When a surface Cu atom (bonded to 9 Cu, and to N of the adsorbate; 0.2 Å above the adsorbate-free surface's top heavy atom) beside intact adsorbed As(NMe2)3 on adsorbate-free Cu(111) (coverage 1.14 per nm²) is calculated with r²SCAN ΔSCF on r²SCAN+rVV10 geometries (remark: its lab check passed, but had no case like this), the Cu 2p3/2 binding energy (referenced to the Fermi level, calibrated to one measured line) is 932.50 eV, the ΔEB(Cu 2p3/2) relative to the substrate line is -0.31 eV, the ΔBE_initial(Cu 2p3/2) vs. substrate peak is -0.29 eV and the core-hole screening contribution to the Cu 2p3/2 BE shift relative to the substrate signal is -0.02 eV.